First-principles data

1. Y5Te (P4/mmm), (110) surface, 13.4 Å film: HSE06 (remark: doubtful: it includes the strain energy of another functional's geometry) surface energy 0.85 J/m2
2. SrZrPI (R3m), (112̄0) facet, film 4.0 angstroms in thickness: r2SCAN surface energy 0.69 J/m2
3. Fe₃Ga₂ (R3̄m), (112̄0) facet, film 6.1 angstroms in thickness: vdW-DF-cx (remark: doubtful: it includes the strain energy of another functional's geometry) surface energy 2.21 J/m2
4. scheelite-type NaReO₄, (101) facet, film 9.8 angstroms in thickness: PBEsol surface energy 0.17 J/m2
5. Ba₂LaRh (P4/nmm), (100) facet, film 12.3 angstroms in thickness: LDA (remark: doubtful: it includes the strain energy of another functional's geometry) surface energy 0.62 J/m2
6. CaSc₂Pd₂ (P4/mbm), (100) facet, film 11.7 angstroms in thickness: r²SCAN+SOC (remark: doubtful: it includes the strain energy of another functional's geometry) surface energy 1.15 J/m2
7. Ti2MoAl (P4/mmm), (110) surface, 13.7 Å film: r²SCAN+SOC surface energy 2.27 J/m2
8. Hf₂CuGa₂ (P4/mbm), (100) facet, film 9.5 angstroms in thickness: r2SCAN surface energy 2.06 J/m2